We ran r²SCAN+D3(BJ) on Bi3SbS4Br4 [P1] (+2.4% biaxial strain in the (100) plane, other dimensions held) (remark: without LO-TO splitting) and found that its highest zone-center phonon is 323 cm⁻¹. When AgLaOSe [P4/nmm] is calculated with MACE-MPA-0 (machine-learned potential) (remark: without LO-TO splitting), the highest zone-center phonon is 423 cm⁻¹. We ran r²SCAN on magnesium gold tin telluride (MgAu2SnTe4) [I-4] (remark: without LO-TO splitting) and found that its highest zone-center phonon is 244 cm⁻¹. When Sr2PtAl2Ga [P-6m2] is calculated with MACE-MPA-0 (machine-learned potential) (remark: without LO-TO splitting), the highest zone-center phonon is 274 cm⁻¹. We ran HSE06+D3(BJ) on Br2H3IS3Th3 [Cm] (remark: without LO-TO splitting) and found that its highest zone-center phonon is 1226 cm⁻¹. We ran GGA-PBEsol on BaBeO4Si [Cm] (remark: without LO-TO splitting) and found that its highest zone-center phonon is 953 cm⁻¹. When intermetallic PdCu2 [C2/m] (at 2 GPa) is calculated with GGA-PBEsol (remark: without LO-TO splitting), the highest zone-center phonon is 257 cm⁻¹. When intermetallic HfTi2Mo [Immm] is calculated with r²SCAN (remark: without LO-TO splitting), the highest zone-center phonon is 247 cm⁻¹.